{"formula": "trigonal Cu4InGa3O8", "sg": "P-3m1", "case": "-1% biaxial strain in the (10-10) plane", "xc": "GGA-PBEsol", "remark": "doubtful", "hole mass (harmonic mean over directions) [m_e]": 2.977}
{"formula": "monoclinic Na4GeO3", "sg": "Cc", "xc": "GGA-PBEsol", "hole mass (harmonic mean over directions) [m_e]": 1.799}
{"formula": "monoclinic ordered Si2.5Ge0.5N4", "sg": "Pm", "xc": "LDA", "hole mass (harmonic mean over directions) [m_e]": 1.028}
{"formula": "Sc2AlGaO6", "sg": "Cm", "case": "+1.2% biaxial strain in the (010) plane", "xc": "optB88-vdW", "remark": "doubtful", "hole mass (harmonic mean over directions) [m_e]": 2.761}